dizirconium silicide in I4/mcm, No. 140, substitutional Zr on the Si sublattice paired with a single Si vacancy by DFT (r2SCAN) (remark: this method missed its lab check on diffusion in compounds) => migration energy E_m (∥ c) 2.26 eV, E_a of diffusion along [001], formation energy included, stoichiometric material at 300 °C 7.64 eV, c-direction migration barrier E_m (reference: lowest metastable intermediate on the path) 1.70 eV
Si impurity replacing Zr at the 180° DW on (100) in the polar o-phase (Pca2_1) of ZrO2, with the tetragonal pattern reversed and the polar layers in register, charge 0, defect at (0, 0, 0) of the non-polar parent's cell, one defect per 51 Å² of wall, wall moving with oxygen crossing the cation plane by r2SCAN+rVV10 (remark: not checked against measurements; the defect partly reverses its neighbours; the wall slides freely from some places; a well on the path isn't counted) => overall activation energy for the domain wall to cross the defect, easier direction 0.798 eV, overall migration barrier of the domain wall past the defect in the harder direction 0.828 eV
In2O3 (space group Ia-3) with 6.25% of the In atoms replaced by Nb (1.9×10²¹ cm⁻³), periodic supercell, dopant charge state q = 0, site next to 6 O, undoped r2SCAN cell parameters, site point group 2, SOC not included by DFT (r2SCAN) (remark: not checked against measurements; another form is close in energy, and other methods may prefer it; one dopant per cell can't show mixed charge states) => number of conduction electrons per impurity atom 1
baddeleyite-type hafnia, Al_Hf-Al_Hf complex, in the q = -2 charge state by DFT (r2SCAN) => net Bader charge of one oxygen atom located 1.2 Å from the centre of the defect -1.43 e, net Bader charge of one oxygen atom located 2.0 Å from the centre of the defect -1.39 e, net Bader charge of one oxygen atom located 2.1 Å from the centre of the defect -1.39 e, net Bader charge of one oxygen atom located 2.3 Å from the centre of the defect -1.37 e, net Bader charge of one oxygen atom located 2.7 Å from the centre of the defect -1.45 e, net Bader charge of one hafnium atom located 2.8 Å from the centre of the defect 2.63 e
Si0.5Ge0.5(100)-(2×1), with one H on each dimer atom, surface Ge atom (bonded to H and 2 Ge, and to C of the adsorbate; 0.1 Å above the adsorbate-free surface's top heavy atom) beside reacted hexafluorobutadiene (inserted into a surface Ge-Si bond), coverage 0.82 per nm² by r2SCAN on r2SCAN+rVV10 geometries (remark: one random arrangement of the alloy; other products may be lower) => ground-state QTAIM charge of Ge 0.64 e, Bader charge on Ge in the core-hole state, including the charge of the hole 0.43 e
amorphous In-Ga-Zn oxide (In:Ga:Zn = 4:2:3), 11 non-hydroxyl O atoms (those within 4 Å of the defect) at interstitial H (charge +1; as a hydroxyl; nearest metals Zn at 2.4 Å, In at 2.5 Å, Zn at 2.5 Å, In at 2.6 Å and In at 2.6 Å) by DFT (r2SCAN) (remark: not checked against measurements; a learned potential made the glass; without the cell's charged background, about 0.2 eV higher per unit of positive charge) => mean initial-state chemical shift in O 1s binding energy with respect to the same sites in the defect-free host 0.12 eV
InGaZnO4 (amorphous, low density, 4.75 g/cm³), Zn atom (bonded to 4 O; 3.16 Å from the defect) at an O vacancy holding one H (charge +1; as H on metal; the missing O was bonded to 2 Ga and 1 Zn; nearest metals Zn at 2.0 Å, Ga at 2.5 Å, Ga at 3.3 Å, In at 3.6 Å and In at 3.7 Å) by LAK on r2SCAN geometries (remark: such values missed their lab check; a learned potential made the glass; includes a lasting rearrangement of the glass; the sign means little, as η is near 1) => ⁶⁷Zn quadrupole coupling C_Q (eQV_zz/h) -15.7 MHz
bare anatase TiO2(101), ordered monolayer of the thiol C11H24S (R-SH → RS* + H*, R = undecyl, H* on a surface anion), 5.17 molecules per nm², 2 per cell by r2SCAN+rVV10 on rev-vdW-DF2 geometries (remark: this kind of calculation missed its lab check; such changes were mostly too negative; protons moved, so the layer isn't quite the equation's product) => WF shift vs. uncoated substrate (flat-band vacuum-level step) -1.37 eV
cubic Laves phase SrPd2 in Fd-3m, No. 227, r²SCAN geometry by DFT (PBEsol) => Fermi velocity averaged over the Fermi surface 4.33 ×10⁵ m/s
niobium in Im-3m, No. 229, O bound to a monovacancy, O coordinated by 5 Nb, vacancy formation energy included, O from H2O releasing H2 by PBEsol on rescaled r2SCAN geometries (remark: not checked against measurements) => E_sol (no ZPE) 0.68 eV, solution energy E_sol with r²SCAN ZPE 0.45 eV
reaction Al(acac)(CH3)2* → Al(acac)(CH3)* + CH3* on Al-terminated θ-CuAl2(001), acac: acetylacetonate by harmonic transition-state theory on optB88-vdW//rev-vdW-DF2 (remark: the same calculation in rev-vdW-DF2 missed its lab check on barriers) => log10 k_f(200 °C) in s⁻¹ 6.8, log10 k_f(300 °C) in s⁻¹ 7.8, log10 k_f(400 °C) in s⁻¹ 8.5, 300 °C reverse rate constant per site at unit coverages, log10(k/s⁻¹) 5.7, log₁₀ of the surface reaction probability per collision from the gas phase at 300 °C 0.0
reaction Ti(CH2)(CH3)Cp2* → Ti(CH3)Cp2* + CH2* on Al-terminated Al3Ti(110) by optB88-vdW//rev-vdW-DF2 (remark: this method puts whole depositions too far uphill) => energy change of the surface reaction, each species adsorbed on its own 0.01 eV